monoclinic Cu2K2GeS4 in P2/c by HSE06 => theoretical maximum bandgap in the neighbourhood of the Fermi energy 2.653 eV, theoretical E_LUMO − E_HOMO 2.653 eV [lab value: Cu2K2GeS4 (monoclinic): band gap 2.3 eV (single crystal)]
Cd2GeAs4 in Pnma, Au substituting for Cd, 1 in 8 by r2SCAN+rVV10 => theoretical maximum bandgap in the neighbourhood of the Fermi energy 0.207 eV, theoretical E_LUMO − E_HOMO 0.000 eV
MgSiO3 post-perovskite in Cmcm by HISS => theoretical maximum bandgap in the neighbourhood of the Fermi energy 8.637 eV, theoretical E_LUMO − E_HOMO 8.637 eV [lab value: MgSiO3 (enstatite, Pbca): band gap 8.8 eV (300 K, normal-incidence specular reflectance)]
BeCu2Cl4 in I-42m, neutral Cu interstitial, 35-atom cell by HSE06 => theoretical maximum bandgap in the neighbourhood of the Fermi energy 1.684 eV, theoretical E_LUMO − E_HOMO 1.078 eV, total spin moment m_s of the cell 1 μ_B, largest single-site spin moment (m_max) 0.147 μ_B